Computed values

optB88-vdW predicts that Al2 Po1 Te2 [Imm2] has a transverse speed of sound in a polycrystal of 1.817 km/s and an elastic Debye temperature of 185.8 K.
MACE-MPA-0 (machine-learned potential) gives In1 Mn2 P1 Pd4 [R-3m] a bulk modulus of 133 GPa.
r²SCAN+D3(BJ) predicts that S3 Se5 W4 [Pm] (-1.6% (001) biaxial strain) has a lattice constant a of 5.536 Å, a lattice constant b of 3.197 Å, a lattice constant c of 12.92 Å, a density of 8.909 g/cm³, a mean distance to the nearest neighbour of 2.448 Å and a shortest distance from Se to its first shell of neighbours of 2.512 Å.
PBEsol predicts that Ba2 Ge1 Hf1 O6 [P4/mmm] (remark: doubtful) has a hole mass (harmonic mean over directions) of 1.117 m_e.